{"formula": "Ag (001)/VC (001) (rock salt structure)", "xc": "r²SCAN+rVV10", "work of separation [J/m²]": 1.67, "work of adhesion (at most twice the metal's surface energy) [J/m²]": 1.67, "contact angle [degrees]": 73, "spacing [Å]": 2.36}
{"formula": "TaC (100) [Fm-3m] with a ScRh3 (100) [Pm-3m] overlayer", "xc": "r²SCAN+rVV10", "work of separation [J/m²]": 3.90, "shortest distance across [Å]": 2.07, "contact potential [eV]": 1.41}
{"formula": "Bi2O2Te (103) [I4/mmm] with a ThRh3 (110) [Pm-3m] overlayer", "xc": "r²SCAN+rVV10", "remark": "this method failed a lab check: work of separation", "work of separation [J/m²]": 2.41}
{"formula": "Fd-3m LuIr2(110) on P63mc AlN(11-20)", "xc": "r²SCAN+rVV10", "remark": "this method failed a lab check: work of separation", "work of separation [J/m²]": 2.57}
{"formula": "ZnAs (001) [Pbca] with a Sn (110) [I41/amd] overlayer", "xc": "r²SCAN+rVV10", "remark": "this method failed a lab check: work of separation", "work of separation [J/m²]": 0.82}
{"formula": "HgF2 (111) [Fm-3m] with a Pd3P2S8 (0001) [P-3m1] overlayer", "xc": "r²SCAN+rVV10", "work of separation [J/m²]": 0.15, "shortest distance across [Å]": 3.07, "interface dipole [eV]": -0.47}
{"formula": "P63/mmc Cr2AlC(0001) on P3121 GeO2(10-11)", "xc": "r²SCAN+rVV10", "remark": "this method failed a lab check: work of separation", "work of separation [J/m²]": 2.83}
{"formula": "LaVO4 (010) [P21/c] with a PrH2 (111) [Fm-3m] overlayer", "xc": "r²SCAN+rVV10", "remark": "this method failed a lab check: work of separation", "work of separation [J/m²]": 0.95}
{"formula": "AgMg (110)/MgO (110) (rock salt structure)", "xc": "r²SCAN+rVV10", "remark": "this method failed a lab check: a work of adhesion's change between two substrates", "work of separation [J/m²]": 1.61, "work of adhesion (at most twice the metal's surface energy) [J/m²]": 1.61, "contact angle [degrees]": 62}
{"formula": "Nb3B4 (001) [Immm] with a ZrSi2 (010) [Cmcm] overlayer", "xc": "r²SCAN+rVV10", "work of separation [J/m²]": 4.46, "shortest distance across [Å]": 2.59, "contact potential [eV]": 1.30}
{"formula": "Sn (100)/Si-ended Ti3SiC2 (0001) (312 MAX structure)", "xc": "r²SCAN+rVV10", "work of separation [J/m²]": 1.42, "work of adhesion (at most twice the metal's surface energy) [J/m²]": 1.19, "contact angle [degrees]": 0, "spacing [Å]": 2.42}
{"formula": "SrBr2 (001) [P4/n] with a Ti3AlN (100) [Pm-3m] overlayer", "xc": "r²SCAN+rVV10", "remark": "this method failed a lab check: work of separation", "work of separation [J/m²]": 0.66}
{"formula": "Ibam SiSe2(010) on F-43m InP(100)", "xc": "r²SCAN+rVV10", "work of separation [J/m²]": 0.37, "shortest distance across [Å]": 3.15, "interface dipole [eV]": -0.77}
{"formula": "Pbam Ru5Si3(110) on Fm-3m PbTe(110)", "xc": "r²SCAN+rVV10", "remark": "this method failed a lab check: work of separation", "work of separation [J/m²]": 2.01}
{"formula": "NaHF2 (11-20) [R-3m] with a LaRh2 (110) [Fd-3m] overlayer", "xc": "r²SCAN+rVV10", "remark": "this method failed a lab check: work of separation", "work of separation [J/m²]": 1.11}
{"formula": "Sr3V2O8 (0001) [R-3m] with a MgMoN2 (0001) [P63/mmc] overlayer", "xc": "r²SCAN+rVV10", "work of separation [J/m²]": 2.26, "shortest distance across [Å]": 2.08, "interface dipole [eV]": 2.67}
{"formula": "SnSb2Te4 (0001) [R-3m] with a SrV2O6 (100) [Pnma] overlayer", "xc": "r²SCAN+rVV10", "work of separation [J/m²]": 0.19, "shortest distance across [Å]": 2.87, "interface dipole [eV]": 1.55}
{"formula": "Im-3m Nb(110) on I4/m CsAgO(101)", "xc": "r²SCAN+rVV10", "remark": "this method failed a lab check: work of separation", "work of separation [J/m²]": 2.00}
{"formula": "CdTe (110) [F-43m] with a CaIr2P2 (10-10) [P3221] overlayer", "xc": "r²SCAN+rVV10", "work of separation [J/m²]": 1.03, "shortest distance across [Å]": 2.63, "interface dipole [eV]": -0.76}
{"formula": "F-43m CdTe(110) on P21/c Pb2O3(100)", "xc": "r²SCAN+rVV10", "work of separation [J/m²]": 0.31, "shortest distance across [Å]": 2.27, "interface dipole [eV]": 1.02}
{"formula": "Li(110) on MgSiN2(100) (β-NaFeO2 structure)", "xc": "r²SCAN+rVV10", "remark": "this method failed its lab check", "work of separation [J/m²]": 1.62, "work of adhesion (at most twice the metal's surface energy) [J/m²]": 1.10, "contact angle [degrees]": 0}
{"formula": "Na2Se (111) [Fm-3m] with a CdSe (10-10) [P63mc] overlayer", "xc": "r²SCAN+rVV10", "work of separation [J/m²]": 0.42, "shortest distance across [Å]": 2.76, "interface dipole [eV]": 2.17}
{"formula": "Pd(001) on HfGeO4(112) (scheelite structure)", "xc": "r²SCAN+rVV10", "remark": "this method failed a lab check: a work of adhesion's change between two substrates", "work of separation [J/m²]": 1.74, "work of adhesion (at most twice the metal's surface energy) [J/m²]": 1.74, "contact angle [degrees]": 100}
{"formula": "InP (110) [F-43m] with a Dy2O3 (110) [Ia-3] overlayer", "xc": "r²SCAN+rVV10", "work of separation [J/m²]": 0.76, "shortest distance across [Å]": 2.15, "interface dipole [eV]": -1.72}